| Formula | Symmetry | System | Method | Result |
|---|---|---|---|---|
| AlHf2Ti | #123 | in the unit cell of HgHf2Ti | r2SCAN | mean nearest-neighbor separation 3.042 Å; average distance from the Al site to its 12 nearest neighbors 3.047 Å |
| Ag2LiO6Pd3 | #10 | - | LDA | cell volume per atom 12.1 Å3/atom |
| AlGaSe3 | #9 | - | PBEsol | cell volume per atom 24.6 Å3/atom |
| TaNb3C2As2 | P3m1 | - | HSE12+SOC | average DOS within approximately ±0.2 eV of the Fermi level 0.258 states/eV per atom |